Computed values

Task: estimate the LAK on r2SCAN geometries result for an In atom (bonded to 6 O at 2.07 to 2.53 Å) in amorphous In-Ga oxide (In:Ga = 1:2) (defect-free, quenched sample 8) (remark: such values missed their lab check, which had only other elements; a learned potential made the glass; the sign means little, as η is near 1).
Answer: C_Q (e²qQ/h) of ¹¹⁵In 307 MHz

Q: What does LAK on r2SCAN geometries give for an In atom (bonded to 6 O at 2.06 to 2.25 Å) in amorphous In2O3 (defect-free, quenched sample 6) (remark: such values missed their lab check, which had only other elements; a learned potential made the glass)?
A: The C_Q (e²qQ/h) of ¹¹⁵In is -121 MHz.

Q: What does DFT-r2SCAN give for an In atom (bonded to 5 O; 2.48 Å from the defect) at interstitial H (charge -1; as a hydroxyl; nearest metals Zn at 2.3 Å, Zn at 2.4 Å, In at 2.5 Å, Zn at 2.7 Å and Ga at 2.8 Å) in amorphous indium gallium zinc oxide with an atomic ratio of In:Ga:Zn = 5:1:3 (remark: such values missed their lab check, which had only other elements; a learned potential made the glass; the structure isn't a minimum in HSE06; it may ionize in a larger cell; metals trap two of the electrons, and in HSE06 such forms are almost never as stable as charge +1; includes a lasting rearrangement of the glass)?
A: The C_Q (e²qQ/h) of ¹¹⁵In is -214 MHz and the asymmetry parameter η of the electric field gradient tensor is 0.48.

Q: What does LAK on r2SCAN geometries give for an In atom (bonded to 6 O; 2.74 Å from the defect) at interstitial H (charge +1; as a hydroxyl; nearest metals In at 2.7 Å, In at 2.7 Å, In at 2.7 Å, In at 3.2 Å and In at 3.2 Å) in amorphous In-Ga-Zn oxide (In:Ga:Zn = 10:1:1) (remark: such values missed their lab check, which had only other elements; a learned potential made the glass; the structure isn't a minimum in HSE06)?
A: The C_Q (e²qQ/h) of ¹¹⁵In is 305 MHz.